{"formula": "PdPt6Zn5", "sg": "Immm", "xc": "r2SCAN meta-GGA", "electric field gradient V_zz at Pd [×10²¹ V/m²]": -0.99, "Pd quadrupolar asymmetry parameter η_Q": 0.31, "magnitude of the Pd quadrupole coupling constant [MHz]": 15.8, "Pd NQR frequency ν_NQR (highest line) [MHz]": 4.66}
{"formula": "Hf5Mn4Pt", "sg": "P4/mmm", "xc": "r2SCAN meta-GGA", "electric field gradient V_zz at Pt [×10²¹ V/m²]": -22.2, "Pt quadrupolar asymmetry parameter η_Q": 0.00}
{"formula": "Al2WO6", "sg": "P4_2/mnm", "xc": "r2SCAN + spin-orbit coupling", "intrinsic a-axis conductivity normalised by the relaxation time τ at 900 K [×10¹⁸ per Ω m s]": 1.8e-05, "ratio of c-axis electrical conductivity to relaxation time at 900 K without doping [×10¹⁸ per Ω m s]": 3.3e-05}
{"formula": "Zr6PtSi2", "sg": "P-62m", "xc": "r2SCAN meta-GGA", "electric field gradient V_zz at Pt [×10²¹ V/m²]": 42.0, "Pt quadrupolar asymmetry parameter η_Q": 0.00}
{"formula": "RbSnIO6", "sg": "P6322", "xc": "r2SCAN meta-GGA", "root-mean-square displacement of Rb along one axis at 0 K [angstrom]": 0.052, "root-mean-square displacement of Sn along one axis at 0 K [angstrom]": 0.034, "root-mean-square displacement of I along one axis at 0 K [angstrom]": 0.032, "root-mean-square displacement of O along one axis at 0 K [angstrom]": 0.058}
{"formula": "Nb5Cu4Si4", "sg": "I4/m", "case": "neutral point defect V_Nb, 2a position, fractional coordinates 0, 0, 0, niobium-rich environment", "xc": "r2SCAN meta-GGA", "remark": "ends as Cu on Nb's site, 4.4 Å from a vacancy of Cu", "energy of formation [eV]": 3.19}
{"formula": "Ti5CoSn3", "sg": "P6_3/mcm", "xc": "r2SCAN + spin-orbit coupling", "MAE density [MJ/m³]": 0.054, "magnetic anisotropy ΔE [meV per magnetic atom]": 0.054}
{"formula": "romarchite (SnO)", "case": "point defect V_O", "xc": "HSE06 hybrid DFT", "remark": "further charges may be stable", "(0/+2) thermodynamic transition level above the valence band edge [eV]": 0.13, "(0/+2) thermodynamic transition level below the conduction band edge [eV]": 0.21}
{"formula": "BiIn2GaS6", "sg": "P21/m", "xc": "r2SCAN + spin-orbit coupling", "undoped electrical conductivity over relaxation time at 900 K [×10¹⁸ per Ω m s]": 7.1e-05}
{"formula": "NiCo3Cr8S16", "sg": "Pmm2", "xc": "r2SCAN meta-GGA", "net magnetic moment μ [μ_B/atom]": 0.46}
{"formula": "ZnInGaO4", "sg": "R3m", "case": "point defect Cr_Zn, in the growth environment that most promotes this defect", "xc": "r2SCAN with HSE06 band edges", "ΔH_f (E_F = E_VBM + E_g/2) [eV]": -1.06}
{"formula": "thoreaulite (SnTa2O6)", "case": "point defect Ta_i", "xc": "r2SCAN with HSE06 band edges", "(+1/+3) thermodynamic transition level above the valence band edge [eV]": 2.39, "(+1/+3) thermodynamic transition level below the conduction band edge [eV]": 0.65, "(0/+1) thermodynamic transition level above the valence band edge [eV]": 2.41, "(0/+1) thermodynamic transition level below the conduction band edge [eV]": 0.62}
{"formula": "gamma-SeO2", "xc": "r2SCAN+rVV10 and r2SCAN", "electron polaron coupling constant α": 2.62, "stabilisation energy of the electron polaron [meV]": 160, "polaronic electron mass [m_0]": 2.1, "hole-polaron mass m_pol [m_0]": 13}
{"formula": "Ag14AuIn", "sg": "Amm2", "xc": "r2SCAN meta-GGA", "electric field gradient V_zz at Au [×10²¹ V/m²]": -4.67, "Au quadrupolar asymmetry parameter η_Q": 0.10, "magnitude of the Au quadrupole coupling constant [MHz]": 61.8, "Au NQR frequency ν_NQR (highest line) [MHz]": 30.9}
{"formula": "Ca2IrGa7", "sg": "P-4m2", "xc": "r2SCAN meta-GGA", "magnitude of the Ir quadrupole coupling constant [MHz]": 403, "Ir NQR frequency ν_NQR (highest line) [MHz]": 202}
{"formula": "CaPt2AuO6", "sg": "Cmmm", "case": "197Au Mössbauer parameters", "xc": "r2SCAN meta-GGA", "QS(Au) [mm/s]": 3.30, "electric field gradient V_zz at Au [×10²¹ V/m²]": 31.1, "Au quadrupolar asymmetry parameter η_Q": 0.10}
{"formula": "VFe4Ga3", "sg": "Fmmm", "xc": "r2SCAN + spin-orbit coupling", "Fe orbital magnetic moment (spin quantization axis along b) [Bohr magnetons]": 0.058}
{"formula": "RbHgSb", "sg": "P6_3/mmc", "xc": "r2SCAN+rVV10", "magnitude of the Hg quadrupole coupling constant [MHz]": 427, "Hg NQR frequency ν_NQR (highest line) [MHz]": 213}
{"formula": "cubic ZnGa2O4 (100) on kesterite Cu2ZnGeTe4 (001)", "xc": "r2SCAN+rVV10", "interfacial work of separation [J/m2]": 0.97, "shortest interatomic distance across the interface [angstrom]": 1.94}
{"formula": "MAX-phase Zr2InN (0001) on SiO2 (101) [I-42d]", "xc": "r2SCAN+rVV10", "interface dipole (ID) [eV]": 0.27}
{"formula": "rhombohedral BaTiO3 (11-20) on tetragonal BaSrTi2O6 (100) [perovskite (110)]", "xc": "r2SCAN+rVV10", "interface dipole (ID) [eV]": -0.05}
{"formula": "AgSn4(PO4)6", "sg": "P-1", "case": "at a temperature of 300 K", "xc": "r2SCAN meta-GGA", "median mean free path of heat-carrying phonons [nm]": 16, "τ_median of heat-conducting phonons [ps]": 5.4}
{"formula": "Ba3Sr2In2", "sg": "R-3m", "xc": "r2SCAN meta-GGA", "electric field gradient V_zz at Sr [×10²¹ V/m²]": 0.87, "Sr quadrupolar asymmetry parameter η_Q": 0.00, "magnitude of the Sr quadrupole coupling constant [MHz]": 6.43, "Sr NQR frequency ν_NQR (highest line) [MHz]": 1.07, "electric field gradient V_zz at In [×10²¹ V/m²]": -0.47}
{"formula": "Nb2Co2Pt", "sg": "P4/mbm", "xc": "r2SCAN + spin-orbit coupling", "MAE density [MJ/m³]": 0.12, "magnetic anisotropy ΔE [meV per magnetic atom]": 0.027}